Simulation summary

With vdW-DF-C09, we obtain for CaLaZn (I4mm) (-0.8% uniaxial strain along [100]) a DOS within ~0.2 eV of E_F of 0.771 states/eV per atom, an average band velocity magnitude at E_F of 3.161 10⁵ m/s, a strain energy per atom of 0.098 meV atom⁻¹ and a uniaxial stress (+ tensile, − compressive) of -0.311 GPa.

Calculations on CuAuPS4 (I-4, tetragonal) with DFT (r2SCAN) yield a DOS within ~0.2 eV of E_F of 0.551 states/eV per atom.

With AM05, we obtain for InPtNb (P-62m, hexagonal) a DOS within ~0.2 eV of E_F of 0.808 states/eV per atom.

Calculations on Co3PuC (Pm-3m, cubic) with PBEsol+SOC (remark: doubtful) yield a DOS within ~0.2 eV of E_F of 2.293 states/eV per atom and a maximum local spin moment of 0.015 μ_B.

With DFT (PBEsol), we obtain for Ni2CoTi (P4/mmm, tetragonal) ((001) in-plane biaxial strain of +2%) a DOS within ~0.2 eV of E_F of 0.877 states/eV per atom, an average band velocity magnitude at E_F of 1.920 10⁵ m/s, a spin polarization near the Fermi level of -57.33 %, a maximum local spin moment of 0.588 μ_B, a MCA energy (positive for easy-axis anisotropy) of -0.011 meV atom⁻¹ and a magnetocrystalline anisotropy energy density (positive for an easy axis) of -0.153 MJ/m³.

With DFT (PBEsol), we obtain for Pt2NiCu2Al5 (Cm) a DOS within ~0.2 eV of E_F of 0.276 states/eV per atom.

With LDA (VWN), we obtain for Al6Cu (C2/m, monoclinic) (at p = 10 GPa) a DOS within ~0.2 eV of E_F of 0.319 states/eV per atom.

Calculations on PdNiCo2 (P21/m, monoclinic) with DFT (r2SCAN) yield a DOS within ~0.2 eV of E_F of 0.971 states/eV per atom, a spin polarization near the Fermi level of -74.49 % and a maximum local spin moment of 1.981 μ_B.

Calculations on IrCr2 (Cmcm, orthorhombic) ((001) in-plane biaxial strain of +1.5%) with DFT (PBEsol) (remark: doubtful: the average over energy may be far from the value at the Fermi level itself, and can even change the other way) yield a DOS within ~0.2 eV of E_F of 1.172 states/eV per atom.

Calculations on CrC (chromium monocarbide) (Cmcm, orthorhombic) (at the lattice parameters of CrB) with DFT (PBEsol) yield a DOS within ~0.2 eV of E_F of 0.767 states/eV per atom and an average band velocity magnitude at E_F of 3.100 10⁵ m/s.

With mBEEF, we obtain for Ru4RhHf5 (P4/mmm, tetragonal) (+2% biaxial strain in (001), no Poisson relaxation) (remark: doubtful) a DOS within ~0.2 eV of E_F of 0.349 states/eV per atom.

With DFT (PBEsol), we obtain for Al2Ta (P6422, hexagonal) a DOS within ~0.2 eV of E_F of 0.671 states/eV per atom.